{"formula": "CdZnCo4Mg6Si4", "sg": "Cm, #8", "case": "fixed Mg6Ir4ZnCdSi4 cell", "xc": "PBEsol", "density of states within about 0.4 eV of the Fermi level [states/eV per atom]": 0.493}
{"formula": "WMoO5", "sg": "C2/c, #15", "xc": "TASK", "density of states within about 0.4 eV of the Fermi level [states/eV per atom]": 0.424}
{"formula": "Ni2NpGe2", "sg": "P4/mmm, #123", "case": "uniaxial strain ∥ [001]: +1.5%, transverse dimensions constant", "xc": "PBEsol", "density of states within about 0.4 eV of the Fermi level [states/eV per atom]": 1.819, "largest spin moment on one atom [μB]": 3.608}
{"formula": "iron distannide", "sg": "Fddd, #70", "case": "ferromagnetic", "xc": "HSE06", "density of states within about 0.4 eV of the Fermi level [states/eV per atom]": 0.333, "spin polarisation near the Fermi level [%]": -1.83, "largest spin moment on one atom [μB]": 2.969, "lab value": "FeSn2 (C16 (CuAl2 type), I4/mcm): ordered moment = 1.64 μB (for Fe, 5 K)"}
{"formula": "Pt6Rh2CoSc3", "sg": "C2/m, #12", "case": "-3.6% (001) biaxial strain, out-of-plane dimension fixed", "xc": "HSE06", "density of states within about 0.4 eV of the Fermi level [states/eV per atom]": 0.384, "spin polarisation near the Fermi level [%]": 3.44, "largest spin moment on one atom [μB]": 2.418, "energy relative to the unstrained cell [meV/atom]": 68.56, "mean in-plane stress, positive in tension [GPa]": -22.24}
{"formula": "MoTiSi6C8", "sg": "R3m, #160", "case": "at 10 gigapascals", "xc": "r2SCAN", "density of states within about 0.4 eV of the Fermi level [states/eV per atom]": 0.133}
{"formula": "Ti3Y5N8", "sg": "R-3m, #166", "case": "+1.6% strain applied along the [1-100] axis", "xc": "HISS", "density of states within about 0.4 eV of the Fermi level [states/eV per atom]": 0.217, "energy relative to the unstrained cell [meV/atom]": 3.616, "uniaxial stress, positive in tension [GPa]": 5.837}
{"formula": "RhCu4Al7", "sg": "Cmm2", "case": "at 16 GPa", "xc": "SCAN", "density of states within about 0.4 eV of the Fermi level [states/eV per atom]": 0.291}